Calculated properties

With GGA-PBEsol, we obtain for Cu3In (P63/mmc) an electronic density of states near the Fermi level (within about 0.2 eV) of 0.308 states/eV per atom.
Calculations on ZrTi₂Ru (P4mm) with PET-OMAD-S (machine-learned potential) (remark: without LO-TO splitting) yield a highest-frequency Γ mode without LO–TO splitting of 265 cm⁻¹.
With SOGGA, we obtain for ZnInGaTe₂S₂ (P1) a me* of 0.13 m_0.
With TM, we obtain for MgScTa (I4mm) (remark: doubtful: it includes the strain energy of another functional's geometry) a formation energy per atom of 0.14 eV/atom.